First-principles data

With HSE06 hybrid DFT, we obtain for interstitial H near the interface of SiO2 on GaN(1-100) (4.6 Å into the amorphous SiO2 from interface 1, bonded to 1 O at charge +1, bonded to 1 Si at charge -1) (remark: one site in one model; a metastable level; its depth differs with its charge; this method missed its lab check; includes rebonding) a vertical CTL from q = -1 to q = 0 with respect to the GaN VBM of 0.18 eV, a structural relaxation energy after vertical charging, q = -1 to q = 0 of 2.50 eV and a ΔQ (0/-1) of 9.2 amu^½ Å.
Calculations on a Ga vacancy near the Al$_{2}$SiO$_{5}$/GaN(0001) interface (3.5 Å into the GaN from interface 1, the Ga face, (0001), of GaN against Al2SiO5, at a site bonded to 4 N) with HSE06 hybrid DFT (remark: one site in one model; a metastable level; this method missed its lab check) yield a vertical CTL from q = 0 to q = -1 with respect to the GaN VBM of 2.00 eV, a structural relaxation energy after vertical charging, q = 0 to q = -1 of 0.47 eV, a vertical CTL from q = -1 to q = 0 with respect to the GaN VBM of 0.88 eV, a structural relaxation energy after vertical charging, q = -1 to q = 0 of 0.66 eV and a ΔQ (0/-1) of 3.2 amu^½ Å.
With HSE06 hybrid DFT, we obtain for an N vacancy near the interface of Si3N4 on GaN(1-100) (0.5 Å into the GaN from interface 2, at a site bonded to 3 Ga + 1 Si) (remark: one site in one model; a metastable level; includes a wider rearrangement of the stack; not converged with the cell's size; this method missed its lab check; includes rebonding) a vertical CTL from q = +2 to q = +1 with respect to the GaN VBM of 2.73 eV, a structural relaxation energy after vertical charging, q = +2 to q = +1 of 1.71 eV and a ΔQ (+2/+1) of 11.2 amu^½ Å.
Calculations on O-vacancy defect near the interface between HfO$_{2}$ and GaN(0001) (3.3 Å into the amorphous HfO2 from interface 1, the Ga face, (0001), of GaN against HfO2, at a site bonded to 4 Hf) with HSE06 hybrid DFT (remark: one site in one model; one charge is only metastable; the glass itself may hold the carrier; not converged with the cell's size; this method missed its lab check; includes rebonding) yield a vertical CTL from q = -1 to q = 0 with respect to the GaN VBM of 2.88 eV, a structural relaxation energy after vertical charging, q = -1 to q = 0 of 1.06 eV and a ΔQ (0/-1) of 16.0 amu^½ Å.